WC predicts that ZrS2 [Fm-3m] has an avg. Fermi velocity vF of 3.407 10⁵ m/s.
LAK predicts that rock-salt SnSb [Fm-3m] has an avg. Fermi velocity vF of 13.52 10⁵ m/s, a modulus of rigidity (Hill average) of 27.25 GPa, a VRH-averaged elastic modulus E of 67.84 GPa, a C11 of 99.81 GPa, a C12 of 16.55 GPa and a C44 of 20.39 GPa.
LDA+U gives NbAu2 [P6/mmm] (pressure: 3 GPa) (remark: doubtful) an avg. Fermi velocity vF of 6.446 10⁵ m/s.
vdW-DF-cx gives InCu2 [P-3m1] (constrained to the AgCu2 lattice) (remark: doubtful) an avg. Fermi velocity vF of 9.364 10⁵ m/s.
DFT (LDA) gives In2CuSn [P-3m1] (remark: doubtful) an avg. Fermi velocity vF of 8.659 10⁵ m/s.
DFT (LDA) predicts that L1₂-ordered Pt3Ag (+1.5% biaxial (110) strain at constant perpendicular cell length) (remark: doubtful) has an avg. Fermi velocity vF of 3.976 10⁵ m/s.
DFT-PBE predicts that CsCl-type CuZr (under biaxial strain of -2% in the (111) plane) has an avg. Fermi velocity vF of 3.038 10⁵ m/s.
DFT-PBEsol predicts that InGaSeTe [P4mm] has an avg. Fermi velocity vF of 8.169 10⁵ m/s.